Relaxed structures from a DFT study of CH2C(O)CHC adsorbed on Al-terminated Ni2Al3(10-11)

They can include metastable forms and reference structures, such as a clean host or a free molecule. Learned potentials proposed many of the starting structures, and made any amorphous part.

A slab (Al60C4H3Ni30O), relaxed in rev-vdW-DF2 with the first 50 atoms held:
98
Lattice="11.7163 0 0 -5.5533 10.3166 0 0 0 25" pbc="T T F"
Al 5.361 1.13 6
Al 1.908 3.193 6
Al -1.546 5.256 6
Al 6.716 7.32 6
Al 3.262 9.383 6
Al 2.685 0.572 6.107
Al 8.154 1.882 6.054
Al -0.769 2.635 6.107
Al 4.7 3.946 6.054
Al 7.493 4.698 6.107
Al 1.246 6.009 6.054
Al 4.039 6.762 6.107
Al -2.208 8.072 6.054
Al 0.585 8.825 6.107
Al 6.055 10.136 6.054
Ni 9.837 0.777 7.418
Ni 6.383 2.841 7.418
Ni 2.929 4.904 7.418
Ni -0.524 6.967 7.418
Ni -3.978 9.031 7.418
Ni 7.162 0.221 7.528
Ni 3.708 2.284 7.528
Ni 0.254 4.348 7.528
Ni -3.2 6.411 7.528
Ni 5.063 8.474 7.528
Al 2.598 0.427 8.839
Al -0.856 2.49 8.839
Al 7.407 4.553 8.839
Al 3.953 6.617 8.839
Al 0.499 8.68 8.839
Al 5.391 1.179 8.892
Al 8.184 1.932 8.946
Al 1.937 3.243 8.892
Al 4.73 3.995 8.946
Al -1.517 5.306 8.892
Al 1.276 6.059 8.946
Al 6.746 7.369 8.892
Al -2.178 8.122 8.946
Al 3.292 9.433 8.892
Al 6.085 10.185 8.946
Ni 7.074 0.074 10.257
Ni 3.62 2.138 10.257
Ni 0.166 4.201 10.257
Ni -3.287 6.264 10.257
Ni 4.975 8.328 10.257
Ni 0.945 1.582 10.366
Ni 9.207 3.645 10.366
Ni 5.753 5.708 10.366
Ni 2.299 7.771 10.366
Ni -1.155 9.835 10.366
Al 8.103 1.809 11.624
Al 4.668 3.867 11.646
Al 2.651 0.448 11.746
Al -0.84 2.526 11.716
Al 1.987 3.317 11.679
Al 7.418 4.574 11.705
Al 1.179 5.936 11.657
Al 3.979 6.665 11.727
Al -2.253 7.991 11.661
Al 0.488 8.693 11.718
Al 3.296 9.479 11.741
Al 5.996 10.024 11.673
Al 5.433 1.214 11.766
Al -1.509 5.328 11.845
Al 6.787 7.41 11.771
Ni 0.89 1.411 13.035
Ni 9.859 0.84 13.187
Ni 9.088 3.442 13.226
Ni 2.993 5.004 13.195
Ni 5.665 5.549 13.202
Ni 2.184 7.591 13.223
Ni 6.426 2.953 13.261
Ni -0.472 7.037 13.295
Ni -3.951 9.134 13.31
Ni -1.304 9.645 13.278
Al 1.874 3.197 14.298
Al 5.237 1.186 14.45
Al 7.925 1.516 14.356
Al 4.523 3.736 14.444
Al 7.588 4.836 14.444
Al -2.405 7.713 14.428
Al 3.383 9.312 14.434
Al -0.782 2.566 14.485
Al 1.127 5.76 14.473
Al 4.018 6.716 14.535
Al 6.584 7.419 14.466
Al 0.654 8.963 14.451
Al -1.441 5.142 14.619
Al 5.979 10.161 14.588
Al 2.611 0.559 14.707
C 0.258 4.125 15.369
O -0.213 1.371 15.913
C 1.066 3.311 16.339
C 0.933 1.907 16.447
C 1.988 0.949 16.736
H 1.848 3.769 16.957
H 1.637 0.028 17.224
H 2.843 1.383 17.268

A slab (Al60C4H3Ni30O), relaxed in rev-vdW-DF2 with the first 50 atoms held:
98
Lattice="11.7163 0 0 -5.5533 10.3166 0 0 0 25" pbc="T T F"
Al 5.361 1.13 6
Al 1.908 3.193 6
Al -1.546 5.256 6
Al 6.716 7.32 6
Al 3.262 9.383 6
Al 2.685 0.572 6.107
Al 8.154 1.882 6.054
Al -0.769 2.635 6.107
Al 4.7 3.946 6.054
Al 7.493 4.698 6.107
Al 1.246 6.009 6.054
Al 4.039 6.762 6.107
Al -2.208 8.072 6.054
Al 0.585 8.825 6.107
Al 6.055 10.136 6.054
Ni 9.837 0.777 7.418
Ni 6.383 2.841 7.418
Ni 2.929 4.904 7.418
Ni -0.524 6.967 7.418
Ni -3.978 9.031 7.418
Ni 7.162 0.221 7.528
Ni 3.708 2.284 7.528
Ni 0.254 4.348 7.528
Ni -3.2 6.411 7.528
Ni 5.063 8.474 7.528
Al 2.598 0.427 8.839
Al -0.856 2.49 8.839
Al 7.407 4.553 8.839
Al 3.953 6.617 8.839
Al 0.499 8.68 8.839
Al 5.391 1.179 8.892
Al 8.184 1.932 8.946
Al 1.937 3.243 8.892
Al 4.73 3.995 8.946
Al -1.517 5.306 8.892
Al 1.276 6.059 8.946
Al 6.746 7.369 8.892
Al -2.178 8.122 8.946
Al 3.292 9.433 8.892
Al 6.085 10.185 8.946
Ni 7.074 0.074 10.257
Ni 3.62 2.138 10.257
Ni 0.166 4.201 10.257
Ni -3.287 6.264 10.257
Ni 4.975 8.328 10.257
Ni 0.945 1.582 10.366
Ni 9.207 3.645 10.366
Ni 5.753 5.708 10.366
Ni 2.299 7.771 10.366
Ni -1.155 9.835 10.366
Al 8.112 1.807 11.639
Al 6.002 10.047 11.629
Al 2.587 0.424 11.655
Al -0.848 2.516 11.688
Al 4.647 3.847 11.701
Al 7.429 4.595 11.736
Al 1.201 5.938 11.664
Al 3.952 6.628 11.718
Al -2.271 7.938 11.697
Al 0.52 8.69 11.711
Al 5.433 1.214 11.756
Al 1.956 3.292 11.788
Al -1.471 5.341 11.767
Al 6.753 7.411 11.755
Al 3.322 9.47 11.773
Ni -1.269 9.665 13.046
Ni 0.819 1.405 13.147
Ni 9.907 0.883 13.232
Ni 9.123 3.474 13.188
Ni 5.649 5.531 13.238
Ni 6.439 2.942 13.267
Ni 3.002 4.995 13.296
Ni -0.485 7.081 13.326
Ni 2.169 7.607 13.257
Ni -3.912 9.068 13.253
Al 2.671 0.572 14.345
Al 5.267 1.216 14.418
Al 8.008 1.642 14.41
Al -0.668 2.755 14.431
Al 1.077 5.7 14.442
Al 5.883 9.826 14.372
Al 2.014 3.128 14.495
Al 7.512 4.67 14.543
Al -1.64 5.322 14.452
Al 4.111 6.892 14.468
Al 6.841 7.252 14.452
Al 0.54 8.962 14.494
Al 3.201 9.431 14.469
Al 4.598 3.767 14.629
Al -2.228 8.05 14.751
C 3.63 2.124 15.38
O -0.156 10.24 15.893
C 3.332 0.995 16.342
C -1.426 10.147 16.42
C -1.882 8.802 16.728
H 2.449 1.024 16.994
H -1.125 8.177 17.224
H -2.837 8.777 17.269
